Simulation summary

Within DFT (LDA), a substitutional Ir impurity at the Ge site in argutite (germanium(IV) oxide) (substituted fraction x = 1/8) is found to have a net spin moment of the cell of 1 μB and a largest spin moment on one atom of 0.581 μB.

Within DFT-r2SCAN, a neutral F self-interstitial in Cs<sub>2</sub>CoS<sub>2</sub>F [P-3m1] (24-atom simulation cell) (remark: doubtful) is found to have a net spin moment of the cell of 1 μB.

N substituting for S (next to 1 Cd and 3 Mg) in Mg2Cd3S3Se2 [Cm] (1 in 9) was studied in DD-r2SCANH (remark: doubtful: the run may have ended in a false, metastable or unconverged electronic or spin state), where its net spin moment of the cell equals 0.000 μB and its largest spin moment on one atom equals 0.108 μB.

Within DFT-PBEsol, a substitutional Na impurity at the Ba site (12-fold site) in Ba<sub>3</sub>SrNb<sub>2</sub>O<sub>9</sub> [P-3m1] (substituted fraction x = 1/9) is found to have a net spin moment of the cell of 1 μB and a largest spin moment on one atom of 0.130 μB.

Within BEEF-vdW, a neutral C-on-Ni antisite defect in NiCN<sub>2</sub> (nickel cyanamide) [Cmcm] (32-atom simulation cell) is found to have a net spin moment of the cell of 0.001 μB and a largest spin moment on one atom of 1.284 μB.

Within PBEsol+U, a substitutional In impurity at the vanadium site in Y<sub>2</sub>VO<sub>5</sub> [C2/c] (substituted fraction x = 1/4) is found to have a net spin moment of the cell of 2 μB and a largest spin moment on one atom of 0.955 μB.

A substitutional Ge impurity at the Ga site in Na<sub>3</sub>GaF<sub>6</sub> (sodium hexafluorogallate) [R-3] (substituted fraction x = 1/4) was studied in r2SCAN+rVV10, where its net spin moment of the cell equals 1 μB and its largest spin moment on one atom equals 0.254 μB.

A substitutional Mn impurity at the Ge site in Cr<sub>3</sub>Ge [Pm-3n] (substituted fraction x = 1/8) was studied in BEEF-vdW (remark: doubtful), where its net spin moment of the cell equals 2.441 μB.

A substitutional Zr impurity at the Cu site in CuCNS [P6<sub>3</sub>mc] (substituted fraction x = 1/8) was studied in r2SCAN+D3(BJ), where its net spin moment of the cell equals 3 μB and its largest spin moment on one atom equals 0.816 μB.

A neutral Hg-on-S antisite defect in defect chalcopyrite HgAl<sub>2</sub>S<sub>4</sub> (35-atom simulation cell) was studied in DFT (LDA), where its net spin moment of the cell equals 0.000 μB and its largest spin moment on one atom equals 0.000 μB.

A substitutional Te impurity at the As site in a sheet of AsP<sub>3</sub> (substituted fraction x = 1/12) was studied in TASK, where its net spin moment of the cell equals 1 μB and its largest spin moment on one atom equals 0.314 μB.

Within DFT-r2SCAN, a substitutional S impurity at the I site in CaI<sub>2</sub> (calcium diiodide) [R-3m] (substituted fraction x = 1/24) is found to have a net spin moment of the cell of 1 μB.